Simulation summary

At the optPBE-vdW level, Mg$_{2}$Zr$_{2}$Sc [I4/mmm] shows a ΔE$_{f}$ of -0.01 eV atom⁻¹.
At the r²SCAN level, Ni$_{5}$AgCu$_{4}$Bi$_{2}$ [Cm] shows a density of states within about 0.4 eV of the Fermi energy of 0.570 states/eV per atom.
According to GGA-PBEsol, Ca$_{2}$MgAsN [P4/mmm] has a ΔE$_{f}$ of -1.04 eV atom⁻¹.
At the SevenNet-l3i5 (machine-learned potential) level, MgBe$_{2}$Zn$_{3}$Te$_{6}$ [P3m1] shows an isotropic shear modulus μ (Hill approximation) of 19.04 GPa, a Hill Young's modulus E$_{H}$ of 49.76 GPa, a C11 of 69.21 GPa, a C12 of 34.90 GPa, a C13 of 22.10 GPa and a C33 of 89.41 GPa.
At the HSE06+D3 level, C$_{2}$ClNO [P$\bar{1}$] (at 1.5 GPa) shows a calculated band-gap energy of 4.88 eV.
At the GGA-PBEsol level, Mn$_{2}$Co$_{3}$Al [Cmmm] shows a net magnetization of 1.34 Bohr magnetons per atom.
According to HSE, Si$_{2}$GeSn [P2/m] ((010) biaxial strain, ε$_{∥}$ = +1.5%, ε$_{⊥}$ = 0) (remark: doubtful: the step to a band edge, which was taken from another method's bands, may not hold here) has a calculated band-gap energy of 0.00 eV.
At the r²SCAN level, Pd$_{5}$CuAg$_{4}$ [P4/mmm] (in the unit cell of Pd$_{5}$CuIn$_{4}$) shows a calculated band-gap energy of 0.00 eV.
According to MACE-MPA-0 (machine-learned potential), YbGaO$_{3}$ [Pnma] has an isotropic shear modulus μ (Hill approximation) of 35.23 GPa, a Hill Young's modulus E$_{H}$ of 97.11 GPa, a polycrystalline Poisson's ratio ν (Hill average) of 0.378, an isotropic aggregate V$_{P}$ of 4.589 km s⁻¹, a transverse wave speed c$_{T}$ in a polycrystalline solid of 2.030 km s⁻¹ and an elastic Debye temperature θ$_{D}$ of 304.0 K.
At the GGA-PBEsol level, BaCaAg$_{2}$As$_{2}$ [P$\bar{3}$m1] (-1.5% [11$\bar{2}$0] uniaxial strain) shows a strain-induced change in total energy of 1.789 meV per atom and a longitudinal stress in uniaxial tension (+) or compression (−) of -1.567 GPa.
At the GGA-PBEsol level, Co4Pd [I4/mmm] (+0.75% biaxial strain in the (100) plane) shows a unit-cell parameter c of 17.40 Å, a density of 9.894 g/cm3, a mean nearest-neighbour distance of 2.446 Å, a minimum first-shell distance around Co of 2.419 Å, a maximum distance from Co to its first-shell neighbors of 2.642 Å and an out-of-plane strain ε$_{⊥}$ for the (100) orientation of -0.558 %.
At the MACE-MPA-0 (machine-learned potential) level, FeNi [R$\bar{3}$m] shows an energy relative to the CsCl-type phase of -45.76 meV per atom.
At the HSE06+BSE level, C$_{4}$H$_{8}$N$_{3}$O$_{4}$P [P1] (at 1.5 GPa) shows an electron–hole binding energy of the lowest direct excitonic state of 1.620 eV, a first bright exciton energy E$_{X}$ of 3.125 eV and a refractive index at 589 nm including excitonic effects of 1.878.
At the PBEsol+SOC level, D019 MoCo3 [P63/mmc] (-3% uniaxial strain along [1-100]) shows a net magnetization of 0.18 Bohr magnetons per atom.
At the r²SCAN level, Mn$_{5}$Fe$_{2}$Pt$_{3}$ [P4/mmm] (in the unit cell of Mn$_{5}$Fe$_{2}$Ni$_{3}$) shows a net magnetization of 2.07 Bohr magnetons per atom.
At the SOGGA level, CoPdNi [Imm2] ((001) in-plane biaxial strain of +1.6%) shows a density of states within about 0.2 eV of the Fermi energy of 0.944 states/eV per atom, a ⟨v$_{F}$⟩ of 3.179 10⁵ m/s, a spin polarization P close to the Fermi level of -69.00 %, a largest on-site spin moment of 1.880 μ_B, a strain-induced change in total energy of 6.884 meV per atom and a ⟨σ$_{∥}$⟩ (tension positive) of 5.800 GPa.